Formula & System & Theory & Remark & Quadrupole coupling C_Q of ¹⁷O [MHz] & Field-gradient asymmetry η \\
\hline
low-density a-InGaZnO$_4$ (ρ = 5.24 g/cm³) & O atom (bonded to 1 In, 1 Ga and 1 Zn; 2.51 Å from the defect) at interstitial H (charge -1; as a hydroxyl; nearest metals Ga at 2.6 Å, In at 2.7 Å, In at 2.7 Å, In at 2.9 Å and Zn at 3.0 Å) & r²SCAN & such values missed their lab check; a learned potential made the glass; metals trap two of the electrons, and in HSE06 such forms are almost never as stable as charge +1; includes a lasting rearrangement of the glass & 4.29 & 0.18 \\